Calculated properties

- MoN (P3m1), Cd substituting for Mo, 1 in 18: GAM average DOS within approximately ±0.4 eV of the Fermi level 0.544 states/eV per atom
- monoclinic VOBr$_2$I (C2/m): r²SCAN+D3(BJ) atomic volume 25 Å³/atom